We ran r2SCAN+D3(BJ) on ordered Sc2Se1.5Te1.5 in C2/m and found that its hole mass (harmonic mean over directions) is 0.333 m_e. When AuAlClBr3 in P1 is calculated with r2SCAN+D4, the hole mass (harmonic mean over directions) is 0.977 m_e. When Y3ScAl4O12 in Pm is calculated with DFT (r2SCAN), the hole mass (harmonic mean over directions) is 1.130 m_e, the shear modulus (Hill average) is 124.7 GPa, the Young's modulus (Hill average) is 313.5 GPa, the energy of mixing from ScAlO3 and YAlO3 in the Pnma structure is 13.14 meV/atom, the Poisson's ratio (Hill average) is 0.257 and the longitudinal speed of sound in a polycrystal is 8.654 km/s. When RbSc2F7 in Cmmm is calculated with DFT (r2SCAN) (remark: doubtful), the hole mass (harmonic mean over directions) is 4.632 m_e. We ran hybrid DFT (HSE06) on ordered Ga0.6Al0.4P0.8Sb0.2 in Imm2 (remark: doubtful) and found that its hole mass (harmonic mean over directions) is 0.380 m_e. When ordered Al0.5In0.25Ga0.25Se0.5S0.5 in Cm is calculated with SCAN+rVV10, the hole mass (harmonic mean over directions) is 0.411 m_e. When Pb2Sn2Se2STe in Amm2 is calculated with rVV10, the hole mass (harmonic mean over directions) is 0.169 m_e and the highest zone-centre vibration of the computed cell is 181.8 cm⁻¹. When ordered AlAs0.25Sb0.75 in I-42m is calculated with DFT (r2SCAN), the hole mass (harmonic mean over directions) is 0.213 m_e, the shear modulus (Hill average) is 35.06 GPa, the Young's modulus (Hill average) is 88.08 GPa, the elastic constant C11 is 92.85 GPa, the elastic constant C12 is 43.85 GPa and the elastic constant C13 is 43.99 GPa. We ran DFT (PBEsol) on TlZnCl3 in C2/m and found that its hole mass (harmonic mean over directions) is 1.078 m_e, its shear modulus (Hill average) is 5.90 GPa, its Young's modulus (Hill average) is 15.53 GPa, its Poisson's ratio (Hill average) is 0.315 and its longitudinal speed of sound in a polycrystal is 2.182 km/s. We ran DFT (PBEsol) on Ca6HfSe6S2 in I4/mmm and found that its hole mass (harmonic mean over directions) is 0.505 m_e, its shear modulus (Hill average) is 31.36 GPa, its Young's modulus (Hill average) is 77.11 GPa, its highest zone-centre vibration of the computed cell is 274.6 cm⁻¹, its energy of mixing from Ca6HfS8 and Ca6HfSe8 in the Fm-3m structure is 8.304 meV/atom and its Poisson's ratio (Hill average) is 0.230. We ran rev-vdW-DF2 on In2Al3GaTe5Se in Cm and found that its hole mass (harmonic mean over directions) is 0.348 m_e and its energy of mixing from In2Ga4Te5Se and In2Al4Te5Se in the Cm structure is -9.105 meV/atom. We ran DFT (PBEsol) on melilite-type Sr2CdGe2OS6 (remark: doubtful) and found that its hole mass (harmonic mean over directions) is 1.183 m_e.